reduced-density amorphous InGaZnO4 (ρ = 4.75 g cm⁻³), O atom (bonded to 2 In and 1 Ga; 2.57 Å from the defect) at an O vacancy holding one H (charge -1; as H on metal; the missing O was bonded to 2 In and 1 Ga; nearest metals Ga at 1.7 Å, In at 2.6 Å, Ga at 3.2 Å, Zn at 3.3 Å and In at 3.5 Å)
functional: DFT-r2SCAN
remark: such values missed their lab check; a learned potential made the glass; it may ionize in a larger cell; metals trap two of the electrons, and in HSE06 such forms are almost never as stable as charge +1
electric quadrupole coupling constant C_Q of the O-17 nucleus: 5.19 MHz
EFG tensor asymmetry: 0.36